Relaxed structures from a DFT study of a free-standing (101) film of 6 cation layers cut from rutile (P42/mnm) GeO2; 2×1 cell, with 1 × (O replaced by 2 F) on each face per 46 Å² cell

They can include metastable forms, forms that only their symmetry keeps from distorting, and reference structures, such as a clean host or a free molecule. Many lattices were held, and may come from another functional. Learned potentials proposed many of the starting structures, and made any amorphous part.

A film (4 F, 24 Ge and 46 O atoms), relaxed in r2SCAN+rVV10:
74
Lattice="8.8083 0 0 0 5.2593 0 0 0 29.4" pbc="T T F"
F 5.167 1.601 7.001
F 0.498 3.068 7.205
O 6.545 3.914 7.561
O 3.476 3.478 7.834
O 7.872 0.996 7.875
Ge 5.167 2.913 8.161
Ge 8.769 2.274 8.63
Ge 6.61 0.043 8.686
Ge 2.474 3.699 9.238
O 1.563 1.841 9.322
O 5.704 1.55 9.388
O 0.8 4.258 9.384
O 5.328 4.191 9.565
O 7.889 2.712 10.234
O 3.085 5.2 10.322
O 7.476 0.09 10.363
O 3.473 2.741 10.46
Ge 2.217 1.427 11.042
Ge 6.587 1.566 11.085
Ge 8.794 4.163 11.055
Ge 4.465 4.18 11.158
O 0.85 0.411 11.783
O 1.298 3.015 11.811
O 5.271 0.448 11.855
O 5.764 3.045 11.864
O 3.039 1.577 12.748
O 7.493 1.644 12.738
O 7.944 4.259 12.743
O 3.567 4.234 12.798
Ge 4.403 0.487 13.517
Ge 8.804 0.494 13.482
Ge 2.187 3.097 13.46
Ge 6.628 3.123 13.525
O 0.858 1.978 14.237
O 5.264 1.99 14.231
O 1.33 4.612 14.209
O 5.768 4.628 14.249
O 3.539 0.552 15.168
O 7.946 0.564 15.162
O 3.035 3.173 15.151
O 7.474 3.189 15.191
Ge 0 2.048 15.917
Ge 4.401 2.055 15.883
Ge 2.175 4.677 15.875
Ge 6.617 4.705 15.939
O 5.237 3.566 16.602
O 1.31 0.897 16.661
O 5.764 0.965 16.652
O 0.86 3.542 16.656
O 3.531 2.093 17.544
O 3.039 4.756 17.536
O 7.953 2.13 17.616
O 7.506 4.786 17.588
Ge 4.337 3.621 18.24
Ge 2.216 0.976 18.315
Ge 0.009 3.638 18.345
Ge 6.586 1.113 18.357
O 5.331 5.059 18.94
O 1.328 2.452 19.037
O 5.717 2.599 19.077
O 0.914 5.089 19.167
O 3.476 3.611 19.835
O 3.099 0.992 20.012
O 8.002 3.541 20.014
O 7.24 0.701 20.078
Ge 6.329 4.099 20.16
Ge 2.194 2.5 20.714
Ge 0.034 0.271 20.769
Ge 3.637 4.888 21.238
O 0.931 1.548 21.525
O 5.329 4.324 21.566
O 2.262 3.886 21.841
F 8.309 4.729 22.191
F 3.638 0.94 22.399

A film (4 F, 24 Ge and 46 O atoms), relaxed in r2SCAN+rVV10:
74
Lattice="8.8083 0 0 0 5.2593 0 0 0 29.2" pbc="T T F"
O 4.901 1.919 6.987
F 2.107 0.778 7.285
O 7.222 5.177 7.361
Ge 6.477 1.427 7.634
O 7.597 2.732 7.567
O 2.978 3.622 7.685
Ge 4.287 2.736 8.441
Ge 2.104 4.866 8.529
Ge 7.33 4.048 8.746
O 5.369 4.06 9.155
O 0.599 4.233 9.153
O 5.667 1.512 9.273
F 1.265 1.568 9.42
O 3.084 0.049 10.037
O 3.505 2.69 10.142
O 7.517 0.046 10.2
O 7.765 2.846 10.195
Ge 2.221 1.511 10.916
Ge 6.612 1.518 10.858
Ge 4.468 4.144 10.878
Ge 0.033 4.15 10.965
O 5.263 0.393 11.613
O 1.342 3.019 11.639
O 0.921 0.378 11.684
O 5.691 2.997 11.682
O 7.484 1.611 12.548
O 3.522 4.258 12.525
O 3.09 1.618 12.558
O 7.968 4.237 12.622
Ge 0.001 0.49 13.324
Ge 4.42 0.454 13.297
Ge 2.214 3.111 13.307
Ge 6.616 3.1 13.313
O 5.284 1.95 14.039
O 0.875 1.976 14.061
O 1.343 4.6 14.057
O 5.759 4.599 14.052
O 3.547 0.54 14.961
O 7.955 0.556 14.99
O 3.076 3.175 14.964
O 7.472 3.169 15.004
Ge 0.007 2.045 15.74
Ge 4.424 2.027 15.689
Ge 2.196 4.674 15.703
Ge 6.628 4.679 15.749
O 5.254 3.543 16.415
O 1.325 0.89 16.484
O 5.775 0.938 16.466
O 0.88 3.53 16.481
O 3.546 2.079 17.352
O 7.968 2.117 17.436
O 3.063 4.748 17.354
O 7.522 4.769 17.404
Ge 2.235 0.967 18.134
Ge 4.357 3.6 18.054
Ge 6.605 1.092 18.172
Ge 0.027 3.625 18.166
O 5.351 5.039 18.756
O 1.347 2.44 18.859
O 5.732 2.577 18.892
O 0.933 5.077 18.989
O 3.496 3.599 19.649
O 3.12 0.981 19.829
O 8.019 3.519 19.83
O 7.259 0.683 19.895
Ge 6.348 4.079 19.975
Ge 2.218 2.49 20.534
Ge 0.055 0.267 20.588
Ge 3.662 4.877 21.054
O 0.954 1.54 21.347
O 5.351 4.308 21.382
O 2.291 3.874 21.662
F 8.338 4.714 22.007
F 3.666 0.931 22.213

A film (4 F, 24 Ge and 46 O atoms), relaxed in r2SCAN+rVV10:
74
Lattice="8.8083 0 0 0 5.2593 0 0 0 29.4" pbc="T T F"
F 5.17 2.62 7.018
O 8.002 1.129 7.861
O 2.965 3.82 7.863
O 7.464 3.816 7.867
F 3.448 1.127 7.981
Ge 4.337 2.746 8.517
Ge 8.487 2.601 8.691
Ge 6.833 5.254 8.705
Ge 2.244 5.09 8.812
O 1.342 1.398 9.332
O 5.775 1.461 9.342
O 5.285 4.157 9.337
O 0.81 4.026 9.379
O 3.569 2.673 10.277
O 3.074 0.022 10.4
O 7.493 0.043 10.407
O 7.918 2.663 10.413
Ge 2.202 1.565 11.026
Ge 4.449 4.149 11.043
Ge 6.546 1.534 11.07
Ge 0.014 4.167 11.106
O 0.868 0.421 11.808
O 5.26 0.4 11.804
O 1.357 3.048 11.791
O 5.743 3.043 11.811
O 3.062 1.611 12.712
O 3.565 4.22 12.735
O 7.443 1.608 12.752
O 7.966 4.232 12.767
Ge 4.396 0.464 13.468
Ge 8.802 0.5 13.477
Ge 2.219 3.104 13.472
Ge 6.612 3.112 13.499
O 0.86 1.988 14.218
O 5.252 1.979 14.197
O 1.343 4.612 14.201
O 5.765 4.621 14.221
O 3.538 0.548 15.133
O 3.05 3.176 15.145
O 7.959 0.557 15.157
O 7.463 3.178 15.176
Ge 4.409 2.042 15.858
Ge -0.001 2.052 15.902
Ge 2.179 4.683 15.863
Ge 6.619 4.696 15.918
O 1.317 0.904 16.645
O 5.768 0.958 16.628
O 0.861 3.546 16.64
O 5.24 3.56 16.581
O 3.539 2.088 17.524
O 3.045 4.757 17.519
O 7.957 2.13 17.602
O 7.506 4.784 17.572
Ge 4.343 3.616 18.22
Ge 2.221 0.977 18.299
Ge 6.591 1.111 18.339
Ge 0.011 3.64 18.329
O 5.333 5.057 18.92
O 1.332 2.454 19.019
O 5.722 2.599 19.059
O 0.917 5.091 19.149
O 3.48 3.609 19.816
O 3.103 0.992 19.994
O 8.007 3.546 20.001
O 7.242 0.7 20.061
Ge 6.33 4.101 20.144
Ge 2.195 2.499 20.696
Ge 0.036 0.266 20.754
Ge 3.638 4.888 21.219
O 0.934 1.545 21.506
O 5.329 4.325 21.549
O 2.258 3.889 21.818
F 8.305 4.735 22.181
F 3.636 0.938 22.382

A film (4 F, 24 Ge and 46 O atoms), relaxed in r2SCAN+rVV10:
74
Lattice="8.8083 0 0 0 5.2593 0 0 0 29.3" pbc="T T F"
F 1.448 0.002 6.989
O 3.653 1.2 7.831
O 7.962 1.19 7.835
O 7.423 3.761 7.83
F 3.17 3.766 7.952
Ge 2.284 0.124 8.486
Ge 8.594 2.626 8.673
Ge 6.94 5.234 8.661
Ge 4.375 2.467 8.784
O 5.808 1.4 9.347
O 1.333 1.532 9.307
O 5.276 4.032 9.304
O 0.843 4.093 9.31
O 3.049 0.049 10.248
O 7.507 0.035 10.383
O 3.542 2.658 10.371
O 7.932 2.673 10.376
Ge 2.168 1.525 11.014
Ge 0.072 4.162 11.037
Ge 4.414 4.201 10.999
Ge 6.601 1.54 11.074
O 0.874 0.414 11.777
O 5.256 0.425 11.76
O 1.359 3.035 11.777
O 5.747 3.053 11.778
O 3.052 1.598 12.708
O 7.456 1.601 12.734
O 3.553 4.249 12.687
O 7.983 4.231 12.718
Ge 4.394 0.485 13.445
Ge 2.225 3.105 13.445
Ge 6.618 3.126 13.448
Ge 0.002 0.475 13.457
O 0.855 1.986 14.179
O 5.265 1.989 14.18
O 1.365 4.618 14.171
O 5.757 4.627 14.173
O 7.962 0.542 15.134
O 3.564 0.556 15.124
O 3.069 3.186 15.117
O 7.456 3.181 15.127
Ge 2.207 4.695 15.842
Ge 0.008 2.048 15.855
Ge 4.431 2.064 15.855
Ge 6.595 4.687 15.858
O 1.377 0.939 16.582
O 5.756 0.923 16.614
O 0.851 3.57 16.567
O 5.253 3.574 16.593
O 3.561 2.137 17.522
O 7.95 2.12 17.525
O 7.458 4.747 17.543
O 3.078 4.758 17.521
Ge 8.805 3.634 18.228
Ge 2.274 1.01 18.261
Ge 6.618 0.971 18.305
Ge 4.37 3.646 18.286
O 1.328 2.499 18.925
O 5.745 2.515 18.929
O 0.902 5.137 18.919
O 5.251 5.124 19.052
O 3.046 1.079 19.988
O 7.478 1.142 19.999
O 3.536 3.641 19.992
O 8.012 3.774 19.955
Ge 6.577 2.709 20.517
Ge 1.99 2.545 20.627
Ge 0.337 5.197 20.642
Ge 4.485 5.051 20.813
F 5.372 1.409 21.348
O 0.82 1.41 21.472
O 1.358 3.981 21.467
O 5.856 3.976 21.468
F 3.651 5.172 22.311

A film (4 F, 24 Ge and 46 O atoms), relaxed in r2SCAN+rVV10:
74
Lattice="8.8083 0 0 0 5.2593 0 0 0 29.3" pbc="T T F"
F 1.449 0.282 7.014
F 6.845 4.305 7.367
O 3.905 1.196 7.748
O 7.798 1.396 7.827
O 3.166 3.742 7.787
Ge 2.607 0.083 8.283
Ge 6.642 0.177 8.647
Ge 4.269 2.665 8.653
Ge 0.022 2.347 8.833
O 0.637 4.003 9.163
O 1.468 1.41 9.285
O 5.321 4.127 9.336
O 5.714 1.546 9.404
O 3.097 0.02 10.213
O 7.468 0.065 10.282
O 3.557 2.671 10.335
O 7.913 2.618 10.385
Ge 2.242 1.479 10.998
Ge 0.02 4.157 10.954
Ge 4.417 4.193 11.004
Ge 6.558 1.546 11.083
O 0.862 0.397 11.704
O 1.358 3.022 11.702
O 5.257 0.416 11.778
O 5.735 3.058 11.79
O 3.052 1.591 12.69
O 7.442 1.591 12.727
O 3.539 4.248 12.676
O 7.964 4.234 12.661
Ge 4.393 0.476 13.446
Ge 8.805 0.467 13.407
Ge 2.197 3.107 13.393
Ge 6.617 3.123 13.439
O 0.846 1.98 14.134
O 1.349 4.615 14.132
O 5.259 1.985 14.17
O 5.752 4.62 14.165
O 7.96 0.534 15.101
O 3.552 0.55 15.107
O 3.049 3.179 15.081
O 7.459 3.182 15.103
Ge 0.005 2.036 15.821
Ge 4.415 2.067 15.833
Ge 2.196 4.683 15.811
Ge 6.591 4.688 15.839
O 0.843 3.561 16.536
O 1.369 0.931 16.551
O 5.747 0.922 16.593
O 5.244 3.572 16.57
O 3.549 2.134 17.497
O 7.943 2.113 17.495
O 7.451 4.742 17.519
O 3.066 4.751 17.494
Ge 2.263 1.002 18.234
Ge 8.796 3.624 18.198
Ge 6.609 0.969 18.28
Ge 4.361 3.645 18.261
O 1.318 2.492 18.897
O 5.736 2.513 18.903
O 0.892 5.13 18.889
O 5.24 5.122 19.027
O 8.003 3.768 19.927
O 3.036 1.073 19.961
O 7.468 1.138 19.972
O 3.526 3.636 19.967
Ge 6.567 2.706 20.491
Ge 1.979 2.54 20.599
Ge 0.326 5.191 20.612
Ge 4.474 5.049 20.787
F 5.362 1.408 21.321
O 0.81 1.404 21.443
O 1.348 3.976 21.438
O 5.846 3.976 21.441
F 3.642 5.172 22.286

A film (4 F, 24 Ge and 46 O atoms), relaxed in r2SCAN+rVV10:
74
Lattice="8.8083 0 0 0 5.2593 0 0 0 29.3" pbc="T T F"
F 5.843 5.254 7.003
O 3.552 1.191 7.847
O 8.049 1.192 7.846
O 3.014 3.762 7.842
F 7.565 3.759 7.967
Ge 6.678 0.118 8.502
Ge 4.183 2.626 8.687
Ge 2.531 5.235 8.672
Ge 8.77 2.461 8.797
O 5.73 1.529 9.322
O 0.864 4.028 9.315
O 5.24 4.091 9.326
O 1.398 1.396 9.359
O 7.445 0.044 10.262
O 3.097 0.034 10.395
O 3.522 2.671 10.389
O 7.94 2.653 10.385
Ge 6.565 1.52 11.027
Ge 0.005 4.197 11.007
Ge 2.191 1.537 11.087
Ge 4.468 4.161 11.052
O 0.845 0.421 11.771
O 5.272 0.411 11.793
O 5.755 3.031 11.79
O 1.338 3.05 11.787
O 3.048 1.6 12.747
O 7.448 1.591 12.719
O 3.573 4.23 12.733
O 7.953 4.242 12.697
Ge 4.401 0.476 13.475
Ge 8.792 0.477 13.456
Ge 2.207 3.123 13.458
Ge 6.624 3.1 13.453
O 0.845 1.988 14.179
O 5.263 1.984 14.199
O 1.355 4.625 14.183
O 5.759 4.609 14.186
O 3.564 0.549 15.148
O 7.956 0.539 15.136
O 3.052 3.178 15.14
O 7.46 3.175 15.126
Ge 0.011 2.049 15.854
Ge 4.421 2.067 15.877
Ge 2.203 4.683 15.866
Ge 6.589 4.673 15.858
O 1.379 0.942 16.582
O 5.751 0.913 16.616
O 0.838 3.569 16.583
O 5.251 3.568 16.618
O 7.955 2.096 17.521
O 7.451 4.726 17.537
O 3.083 4.763 17.549
O 3.567 2.135 17.554
Ge 2.248 1.018 18.253
Ge 6.628 0.955 18.277
Ge 4.382 3.643 18.341
Ge 8.77 3.611 18.258
O 1.342 2.523 18.921
O 5.782 2.498 18.945
O 0.897 5.129 18.918
O 5.282 5.121 19.084
O 7.556 1.039 19.952
O 3.03 1.15 19.988
O 3.571 3.71 20.044
O 7.981 3.685 19.974
Ge 0.279 0.037 20.615
Ge 6.575 2.534 20.58
Ge 1.976 2.689 20.629
Ge 4.404 0.153 20.758
O 0.84 1.511 21.441
O 5.432 1.469 21.434
F 6.047 3.965 21.5
O 1.318 4.114 21.464
F 3.757 5.004 22.297
